Computed values

crystal & symmetry & case & method & remark & result \\
\hline
diamond cubic elemental silicon & Fd$\bar{3}$m & platinum–bismuth complex (Pt$_{\mathrm{Si}}$–Bi$_{\mathrm{Si}}$), total spin moment of 0 μB in the +1 charge state and 1 μB in the 0 charge state & r2SCAN meta-GGA & the spin is unsure; such energies were too low in their lab check & vertical optical ionization energy, electron to the conduction band, initial charge state 0 0.59 eV; vertical emission energy for radiative capture of a hole by the defect in charge state 0 0.19 eV \\
4H-carborundum & - & titanium–carbon complex (Ti$_{\mathrm{Si}}$–C$_{\mathrm{Si}}$), lowest-energy configuration for each charge state & r2SCAN meta-GGA & not checked against measurements & defect relaxation volume for q = 0 -4.7 Å3; slope of the defect formation energy versus biaxial strain in the (001) plane (tensile positive) for charge state 0 73 meV/%; strain derivative of the defect formation energy for uniaxial stress along [100] (tensile strain positive), charge state 0, minimum over defect orientations 0 meV/%; strain derivative of the defect formation energy for uniaxial stress along [100] (tensile strain positive), charge state 0, maximum over defect orientations 46 meV/% \\
aqueous ScCl$_{2}$(H$_{2}$O)-OSc(OH)$_{2}$(H$_{2}$O) + HF reaction (Sc–O cleavage, Sc$_{2}$O$_{3}$ cluster model) & - & 3 added explicit waters, c(etchant) = 1 mol/L, via initial addition of the new group to the metal & ωB97M-V/C-PCM//B3LYP-D4 & this method missed its lab check; includes the metal's uptake of water; the metal may hold too few waters; forms with a further bridge, which can be much lower, were left out & Gibbs energy change ΔG for forming the prereaction complex from the separated reactants at 25 °C -128.8 kJ mol⁻¹; ΔG of TS1 for Sc-F bond formation at 25 °C with respect to the separate reactants -110.6 kJ mol⁻¹; ΔG of the intermediate vs. separated reactants (bond intact, new ligand other than H2O on the metal, 25 °C) -196.3 kJ mol⁻¹; Gibbs free energy of TS2 (Sc–O bond cleavage) relative to the separated reactants at 25 °C -132.0 kJ mol⁻¹; Gibbs free energy of the product complex relative to the separated reactants at 25 °C -151.4 kJ mol⁻¹ \\
a single Co adatom on Cu(111) with Mg in a quarter of its top layer & - & - & RPBE & the same calculation in r2SCAN+rVV10 missed its lab check on metal adatoms; the added element's arrangement is assumed & adsorption energy referenced to the isolated gas-phase atom (negative if bound) -2.721 eV \\
hafnium(IV) oxide (HfO$_{2}$) & Pca2$_{1}$ & lutetium substituting for hafnium (Lu$_{\mathrm{Hf}}$), charge 0, spin 1/2, about C1 symmetry, nucleus: Hf with 7 O at 2.05 to 2.20 Å, 3.17 Å from the atom with the most spin & HSE06 hybrid DFT & a lower, rearranged state exists; the defect's images may have set the spin's place; the electron may be partly the host's own & Voronoi atomic spin population ρ -0.006 electrons; N$_{d}$↑ − N$_{d}$↓ in the atom's PAW sphere -0.006 electrons \\
near-interfacial O_i defect in the a-HfO$_{2}$/single-layer MoS$_{2}$ heterostructure & - & 5.5 Å into the amorphous HfO2 from interface 1, bonded to 1 Hf + 1 O at charge +1, bonded to 3 Hf at charge -2, Fermi level at the VBM of monolayer MoS2, against O2 molecules & HISS & one site in one model; includes a wider rearrangement of the stack; the defect moves or rebonds away from this site; its depth differs with its charge; not checked against measurements & E$_{form}$(q = -1) 2.58 eV; E$_{form}$(q = -2) 3.57 eV \\
a shorted capacitor of polar (Pca21) Hf0.5Zr0.5O2 (001) between W(110) electrodes & - & 8 cation planes thick, ordered alloy, bcc W strained to fit the film, abrupt single-domain model, polarization counted from cubic fluorite, with Ru in place of the metal of the electrode's first plane at its top interface, polarized toward the top interface & RPBE on r²SCAN+rVV10 geometries & the same calculation in HSE06 missed its lab check; an electrode reconstructed & electron Schottky barrier height with polarization pointing away from the interface 1.42 eV; n-type SBH (polarization into the interface) 2.25 eV; φ$_{Bp}$ at the interface where P points from the electrode into the film 2.76 eV; Schottky barrier for holes Φ$_{Bp}$ (P toward the contact) 1.93 eV \\
a-InGaZnO$_{4}$ obtained at a quenching rate of 3 K ps⁻¹ & - & O atom (bonded to 1 In and 2 Ga; 3.52 Å from the defect) at an O vacancy (charge +2; the missing O was bonded to 2 Ga and 2 Zn; nearest metals Ga at 2.1 Å, Zn at 2.2 Å, Zn at 2.3 Å, Ga at 2.4 Å and In at 3.4 Å) & r2SCAN meta-GGA & such values missed their lab check; a learned potential made the glass & C_Q(¹⁷O) 5.21 MHz; EFG asymmetry parameter η 0.52 \\
AlN(0001) at 3 F per 4 top-layer Al, in which 2.0 N atoms per nm² have each been replaced by 3 F & - & reaction N(surface) + 3 HF(g) → 3 F(surface) + NH3(g), simulation cell with a 1.00 nm² cross-section parallel to the surface & HSE06//r²SCAN+rVV10 & not checked against measurements; a rebuilt layer, which a real surface needn't reach; the polar slab has an unscreened field & integral reaction energy at this coverage, averaged from zero coverage -4.12 eV; avg. reaction energy, initial coverage 1.0 nm⁻², final coverage as stated -4.36 eV \\
amorphous In-Ga oxide (In:Ga = 2:1) & - & O atom (bonded to 4 In and 1 Ga; 2.86 Å from the defect) at an O vacancy holding one H (charge +1; as H on metal; the missing O was bonded to 4 In; nearest metals In at 2.0 Å, In at 2.2 Å, In at 2.3 Å, In at 2.6 Å and In at 3.6 Å) & LAK on r²SCAN geometries & such values missed their lab check; a learned potential made the glass; the sign means little, as η is near 1 & C_Q(¹⁷O) -0.70 MHz \\
α-quartz SiO2 & P3221 & F on O's site next to interstitial H, net spin 0 μB at charge +2 and 1 μB at charge +1, in a metastable form at charge +1 & r2SCAN meta-GGA & one charge is never the lowest (negative U); the pair isn't bound at some charges; from an extrapolated curve; such values missed their lab check & structural relaxation energy of the q = +1 state from the atomic positions of the q = +2 state 3.15 eV \\
hafnon (hafnium(IV) silicate) & - & cobalt interstitial (Co$_{\mathrm{i}}$), in the lowest-lying minimum on its diffusion path & DD-r²SCAN & a rival form or path lies close; not checked against measurements & defect relaxation volume for q = 0 6.9 Å3 \\
a bilayer of SnSSe (Se-Sn-S from the bottom) on SnS2 in AbC AbC stacking & - & sites lettered from the bottom, anions in capitals, strained to a common lattice & HSE06 on r²SCAN+rVV10 geometries & not checked against measurements & zone-center VBM energy with the top-side vacuum level set to zero -6.779 eV; fraction of the VBM state localized on layer 1 from the bottom 0.00 %; fraction of the VBM state localized on layer 2 from the bottom 100 %; CB edge position (M point) vs. top vacuum level -5.278 eV; fraction of the CBM state localized on layer 1 from the bottom 88 %; fraction of the CBM state localized on layer 2 from the bottom 12 % \\
aqueous [Co(C2H3N3)2(H2O)4]³⁺ & - & octahedral, singlet, ligand bound by 2 ring N, protonated at ring N ×2; ligand, in any protonation state: 1,2,4-triazole & B3LYP-D4/C-PCM with 12 explicit outer waters & - & average distance from cobalt to the nitrogen donor in the ligand's ring 1.914 angstrom; mean Co–O(water) bond distance 1.925 angstrom; number of H-bonds donated by the solute to the outer waters 8; total number of HBs accepted from the outer solvating waters 1 \\
rutile TiO2 with 1 In for Ti and 1 F for O in 16 formula units & - & lowest arrangement found, stress-free, space group Cm & HSE06 on r²SCAN+rVV10 geometries & not checked against measurements & calculated VBM–CBM gap 3.50 eV \\
C on N's site beside a vacancy of N in free-standing monolayer h-BN & - & - & rev-vdW-DF2 & not checked against measurements & formation energy when neutral (from graphite and N2 gas) 9.78 eV \\
amorphous Ga2O3 & - & Ga atom (with a share of the trapped electrons; neighbours O at 1.91, 1.95 and 2.01 Å; nearest metal Ga at 2.45 Å; 1.63 Å from the defect) at an O vacancy with one H 2.5 Å away (charge -1; as H on metal; the missing O was bonded to 3 Ga; the metals nearest to the vacant site are Ga at 1.1 Å, Ga at 1.6 Å, Ga at 2.5 Å, Ga at 3.1 Å and Ga at 3.4 Å) & r2SCAN meta-GGA & not checked against measurements; a learned potential made the glass; metals trap two of the electrons; without the cell's charged background, about 0.2 eV higher per unit of positive charge; with the core hole its sign may differ & Ga 1s XPS binding energy shift (initial-state approximation) referenced to the mean of all Ga sites in the defect-free film 0.36 eV; initial-state Ga 1s core-level binding energy shift relative to the same atom in the defect-free structure -0.06 eV \\
single Rh dopant replacing a host atom 2.3 Å under the Ru(10$\bar{1}$1) surface & - & - & r²SCAN+rVV10 on rescaled rev-vdW-DF2 geometries & the same calculation in rev-vdW-DF2 missed its lab check on pure metals & substitution energy of Rh for Ru relative to bulk Rh and bulk Ru 0.15 eV; seg. energy (ref. like site at depth 4.4 Å, negative favors this site) 0.17 eV \\
the reaction NiCp(NO)* + H* → Ni(NO)* + CpH* on Ni/Si-terminated NiSi(111) precovered with 2.6 H per nm² & - & 1.16 nm² cell & harmonic transition-state theory on rev-vdW-DF2 & this method missed its lab check on clean surfaces' barriers; the layer rearranges into a higher form than its reference, and a lower one may exist; a lower path, on which other bonds change too, may exist; only an estimate, as no saddle converged; may be too fast, as any rise to the separated fragments isn't counted; further bonds break past the saddle & 200 °C forward rate constant per site at unit coverages, log10(k/s⁻¹) -6.3; 300 °C forward rate constant per site at unit coverages, log10(k/s⁻¹) -2.8; 400 °C forward rate constant per site at unit coverages, log10(k/s⁻¹) -0.3 \\
Al$_{3}$Os$_{2}$ & I4/mmm & free-standing 3.09 nm thick (101) film, 51-layer slab, Al-terminated on both sides, outermost Al–Al interlayer spacing 0.59 Å before relaxation, transport along [010] at 300 K, projected onto atomic spheres & r2SCAN meta-GGA & magnetic here, unlike the bulk, perhaps spuriously; functionals differ widely on its moments & G$_{layer}$/G$_{total}$ (ballistic, layer 1 from the top, Al) 0.3 %; G$_{layer}$/G$_{total}$ (ballistic, layer 2 from the top, Al) 0.7 %; G$_{layer}$/G$_{total}$ (ballistic, layer 3 from the top, Os) 5.7 %; G$_{layer}$/G$_{total}$ (ballistic, layer 4 from the top, Os) 3.1 %; G$_{layer}$/G$_{total}$ (ballistic, layer 5 from the top, Al) 0.4 %; G$_{layer}$/G$_{total}$ (ballistic, layer 6 from the top, Al) 0.2 % \\
Si-N bond breaking in silicon nitride (modeled by the cluster Si(OH)$_{2}$F-NHSiH$_{3}$) by an aqueous F⁻/NH$_{4}$⁺ etchant & - & explicit solvation by 3 extra waters, 1 molar etchant in preassociated form, associative channel & LC-ωPBE-D3(BJ)/SMD//B3LYP-D4 & this method missed its lab check; the change with temperature is unreliable; ωB97M-V's Si-N barriers are far below those from measured etch rates & per-bond log10 TST rate (rate in s⁻¹) for 1 M preassociated etchant at T = 80 °C 7.0 \\
zirconium(IV) oxide (ZrO$_{2}$) & P2$_{1}$/c & cleavage on the (010) plane, baddeleyite polymorph, lattice parameters a < b < c, monoclinic angle 99°, split between atomic planes spaced by 0.08 Å to give two oxygen-terminated surfaces & HSE06 on r²SCAN geometries & not checked against measurements; may depend on the slab's thickness; the slab may have begun to change phase, so it may depend on the thickness & relaxed cleavage energy (sum over both faces, 1×1 cell) 2.83 J m-2 \\
reaction Ir(hfac)(CO)2(g) + 15/4 O2(g) → Ir(s) + 3 CF2O(g) + 4 CO2(g) + 1/2 H2O(g) & - & hfac: hexafluoroacetylacetonate & RPBE//rev-vdW-DF2 & this method missed its lab check, putting depositions too far uphill & electronic contribution to the reaction energy -16.23 eV; ΔG$_{rxn}$ (200 °C, each gas at 1 bar) -18.21 eV; ΔG$_{rxn}$ (300 °C, each gas at 1 bar) -18.61 eV; ΔG$_{rxn}$ (400 °C, each gas at 1 bar) -19.01 eV \\
titanium monosilicide (TiSi) & Pnma & bromine interstitial (Br$_{\mathrm{i}}$), energetically most favorable site, gaseous Br$_{2}$ as the Br reservoir & r²SCAN+rVV10 on rescaled r²SCAN geometries & not checked against measurements; the lowest interstitial has a host atom off its site, which may take a high barrier to reach; in the undisturbed crystal it would dissolve less, bind to vacancies more strongly and perhaps move faster; the small cell strains the interstitial, raising its energy & solution energy E$_{sol}$ excluding zero-point energy 6.38 eV; heat of solution with the ZPE correction calculated in r2SCAN 6.41 eV \\
InGaZnO4 (R3m) with Pb on 6.25% of the In sites (7.7×10²⁰ cm⁻³) & - & crystal with Ga and Zn in separate layers, periodic array of neutral dopants, at the undoped r2SCAN lattice, no spin-orbit coupling & TASK on r²SCAN geometries & not checked against measurements & total spin moment per impurity 1 μ_B; Pb local moment 0.33 μ_B; magnetic moment on the neighbours of Pb 0.64 μ_B \\
surface dissociation of AlH(acac)* into AlH* and acac* on Al-terminated NiAl(100) & - & acac: acetylacetonate & harmonic transition-state theory on optB88-vdW//rev-vdW-DF2 & the same calculation in rev-vdW-DF2 missed its lab check on barriers & log10 of the forward rate coefficient in s⁻¹ at 200 °C 4.7; log10 of the forward rate coefficient in s⁻¹ at 300 °C 6.2; log10 of the forward rate coefficient in s⁻¹ at 400 °C 7.3; lg(k$_{rev}$/s⁻¹) at 300 °C, site-normalised, unit coverages 4.3 \\
vanadium in place of an ruthenium atom in amorphous Ru$_{50}$Ti$_{50}$ & - & averaged over sites & PBEsol on r²SCAN geometries & the same calculation in r2SCAN missed its lab check; a learned potential made the glass; sites were chosen for an easy hop of the host's atom & difference in vacancy-mediated diffusion activation energy from Ru self-diffusion, taken as barrier difference less vacancy binding energy 0.08 eV \\
amorphous phase of In-Ga-Zn-O with 2:1:3 cation stoichiometry & - & In atom (bonded to 6 O; 3.65 Å from the defect) at an O vacancy (charge 0; the missing O was bonded to 2 In and 2 Zn; nearest metals Zn at 1.4 Å, In at 1.8 Å, Zn at 1.9 Å, In at 2.5 Å and In at 3.5 Å) & r2SCAN meta-GGA & not checked against measurements; a learned potential made the glass; with the core hole its sign may differ & In 1s XPS binding energy shift (initial-state approximation) referenced to the mean of all In sites in the defect-free film -0.10 eV; initial-state In 1s core-level binding energy shift relative to the same atom in the defect-free structure 0.08 eV \\
gas-phase ion-pair formation e⁻ + GeCl3(NHMe) → GeCl2(NHMe)⁺ + Cl⁻ + e⁻ & - & - & CCSD(T)//ωB97X-D3(BJ) & not checked against measurements & E$_{th}$ (thermochemical, 0 K) 7.78 eV \\
SiO$_{2}$/GaN(1$\bar{1}$00) & - & N atom (bonded to 4 Ga at 1.95 to 1.97 Å; 3.2 Å from the defect's centre; 3.4 Å into the GaN from the interface) at an N vacancy (charge +1; 4.4 Å into the GaN from the interface) in a stack & PBEsol ΔSCF on HSE06 geometries & atoms' shifts narrowly missed their lab check; one small model of the interface & ΔE$_{B}$(N 1s) relative to the same atom in the defect-free system 0.40 eV; ΔE$_{B}$^initial(N 1s) vs. the same atom without the defect 0.51 eV; final-state (screening) contribution to the N 1s binding energy shift relative to the same atom in the defect-free structure -0.11 eV \\
the aqueous oxidation of the Si-Si bond of SiF3-SiH2SiH3 (a cluster model of silicon) by H2O2 & - & 3 further explicit waters, etchant at 1 mol/L, multistep oxidation & LC-ωPBE-D3(BJ)/SMD//B3LYP-D4 & this method missed its lab check & Gibbs energy change ΔG for forming the prereaction complex from the separated reactants at 25 °C 30.7 kJ mol⁻¹; ΔG of TS1 for Si-O bond formation at 25 °C with respect to the separate reactants 33.8 kJ mol⁻¹; ΔG(INT1, adduct) at 25 °C relative to separated reactants 27.5 kJ mol⁻¹; ΔG(IM2) relative to isolated reactants (adduct, T = 25 °C) 30.1 kJ mol⁻¹; relative Gibbs free energy G$_{rel}$ of TS3 versus separated reactants, Si-O formation, Si-Si and O-O bond breaking and H transfer, 25 °C 75.9 kJ mol⁻¹; Gibbs free energy of the product complex relative to the separated reactants at 25 °C -506.7 kJ mol⁻¹ \\
aluminium arsenide (AlAs) & F$\bar{4}$3m & Mn on Al's site at the Al core of the 30° Shockley partial, Burgers vector 1/6⟨112⟩, line along ⟨110⟩, glide plane (111), core structure: glide set, with its core atoms paired along the line, one defect per 16.1 Å of line & r2SCAN meta-GGA & this method missed its lab check in Si & binding energy to the dislocation in charge state 0 (positive = attractive) 0.91 eV \\